Crystal; Case; Method; Remark; C_Q (e²qQ/h) of ⁶⁷Zn [MHz]
amorphous Ga-Zn oxide (Ga:Zn = 1:2); "Zn atom (bonded to 4 O; 3.89 Å from the defect) at an O vacancy holding one H (charge +1; as H on metal; the missing O was bonded to 1 Ga and 2 Zn; nearest metals Ga at 1.7 Å, Zn at 1.9 Å, Zn at 3.3 Å, Zn at 3.3 Å and Ga at 3.3 Å)"; HSE06 on r2SCAN geometries; "such values missed their lab check; a learned potential made the glass"; 22.1
amorphous ternary oxide containing gallium and zinc in a mole ratio of 1 to 5; "Zn atom (bonded to 5 O; 3.11 Å from the defect) at interstitial H (charge -1; as H on metal; nearest metals Zn at 1.6 Å, Zn at 1.8 Å, Zn at 3.1 Å, Zn at 3.2 Å and Ga at 3.3 Å)"; LAK on r2SCAN geometries; "such values missed their lab check; a learned potential made the glass; usually not the lowest form at this charge"; -21.6